First-principles data

Calculations on a neutral vacant Ni site (Va_Ni) in trigonal PdNiAs (P31m) (27-atom cell) with GGA-PBE yield a density of states within about 0.4 eV of the Fermi level of 0.586 states/eV per atom.

Calculations on In replacing Sn (In_Sn) in orthorhombic ordered Sn0.5Ge0.5 (Pmma) (12.5% In) with GGA-PBEsol yield a density of states within about 0.4 eV of the Fermi level of 0.191 states/eV per atom.

Calculations on trigonal AlVC2 (P3m1) with GGA-PBEsol yield a density of states within about 0.4 eV of the Fermi level of 0.336 states/eV per atom.

With GGA-PBEsol, we obtain for alpha-Sn (Fd-3m) a density of states within about 0.4 eV of the Fermi level of 0.090 states/eV per atom.

Calculations on trigonal TiSiCSn (P3m1) with GGA-PBE yield a density of states within about 0.4 eV of the Fermi level of 0.798 states/eV per atom, a spin polarisation near the Fermi level of 19.84 % and a largest spin moment on one atom of 1.083 μB.

With DFT-LDA, we obtain for C replacing N (C_N) (site 2 of 3) in monoclinic Ga4Al2N3P3 (Cm) (11.1% C) (remark: doubtful) a density of states within about 0.4 eV of the Fermi level of 0.088 states/eV per atom.

Calculations on Hf4AlN3 (P63/mmc) with r2SCAN meta-GGA yield a density of states within about 0.4 eV of the Fermi level of 0.231 states/eV per atom.

Calculations on S replacing N (S_N) (next to 2 Nb and 4 Ta) in orthorhombic TaNb2N3 (Amm2) (6.67% S) with DFT-LDA yield a density of states within about 0.4 eV of the Fermi level of 0.098 states/eV per atom.